Simulation summary

* polar orthorhombic (Pca21) Hf0.5Zr0.5O2 with Lu on 6.25% of the cation sites and compensating vacancies on 1.56% of the O sites, clamped to the polar phase's (001) plane at +2% biaxial strain, in its own lowest orientation, one quasi-random Hf15Zr15Lu2O63 cell: r2SCAN+rVV10 effective coordination number of O 3.3, mean bond length of O 2.147 Å
* polar orthorhombic Hf0.5Zr0.5O2 (space group 29) with cation-site Ba at 6.25% and compensating O vacancies on 3.12% of the O sublattice, lattice-matched to the polar phase's (111) plane under +2% biaxial strain, own minimum-energy orientation, cation disorder from a single Hf15Zr15Ba2O62 SQS: r2SCAN+rVV10 (remark: the best-oriented polar phase is strongly distorted) effective coordination number of O 3.2, mean bond length of O 2.139 Å
* calcium and tantalum co-doped o-HfO2 (Pbcn), dopant contents 3.12% Ca and 6.25% Ta of cation sites, no applied stress, one SQS realization with cell contents Hf29Ta2CaO64: r2SCAN+rVV10 effective coordination number of O 2.9, mean bond length of O 2.074 Å
* ZB Zn0.67Mg0.33O:Na (Na on 8.33% of cation sites, compensating V_O on 4.17% of O sites), no applied stress, one SQS realization with cell contents Zn28Mg16Na4O46: r2SCAN+rVV10 effective coordination number of O 3.9, mean bond length of O 1.966 Å